{"formula": "Pt5Ni3", "sg": "No. 35", "xc": "DFT-PBE", "maximum distance from Ni to its first-shell neighbors [Å]": 2.845}
{"formula": "NiAuSn8", "sg": "No. 21", "case": "uniaxial [010] strain of -2.25%", "xc": "DFT-PBEsol", "maximum distance from Ni to its first-shell neighbors [Å]": 2.702, "⟨ε_⊥⟩ [%]": 0.571}
{"formula": "Ru3Ni", "sg": "No. 71", "case": "at 3 gigapascals", "xc": "DFT-PBEsol", "maximum distance from Ni to its first-shell neighbors [Å]": 2.742, "relative volume change [%]": -0.972}
{"formula": "Ni2InSb", "sg": "No. 71", "xc": "DFT-PBE", "maximum distance from Ni to its first-shell neighbors [Å]": 3.233}
{"formula": "MnNiF4", "sg": "Cmmm", "xc": "DFT-PBEsol", "maximum distance from Ni to its first-shell neighbors [Å]": 2.036}
{"formula": "PtNi3Si4", "sg": "No. 26", "case": "uniaxial [100] strain of -2%", "xc": "DFT-PBE", "maximum distance from Ni to its first-shell neighbors [Å]": 2.811, "⟨ε_⊥⟩ [%]": 0.755}
{"formula": "PtNiSi2", "sg": "No. 26", "xc": "DFT-PBE", "maximum distance from Ni to its first-shell neighbors [Å]": 2.824}
{"formula": "Ni3Cu3Sn2", "sg": "No. 6", "case": "at 3 gigapascals", "xc": "DFT-PBE", "maximum distance from Ni to its first-shell neighbors [Å]": 2.847, "relative volume change [%]": -2.072}
{"formula": "Co3Pd2Ni3", "sg": "Pm", "case": "+2% biaxial strain in the (001) plane", "xc": "DFT-PBE", "maximum distance from Ni to its first-shell neighbors [Å]": 2.766, "strain along the (001) plane normal [%]": -1.530}
{"formula": "Ni5S8", "sg": "No. 12", "case": "-1% biaxial strain parallel to (001)", "xc": "DFT-PBE", "maximum distance from Ni to its first-shell neighbors [Å]": 2.632, "strain along the (001) plane normal [%]": 0.658}
{"formula": "CoNi2Cu", "sg": "No. 10", "case": "uniaxial [010] strain of -1.6%", "xc": "DFT-PBEsol", "maximum distance from Ni to its first-shell neighbors [Å]": 2.483, "⟨ε_⊥⟩ [%]": 0.453}
{"formula": "PtPdNi2Si4", "sg": "No. 6", "case": "+1.2% biaxial strain parallel to (001)", "xc": "DFT-PBE", "maximum distance from Ni to its first-shell neighbors [Å]": 2.811, "strain along the (001) plane normal [%]": -1.175}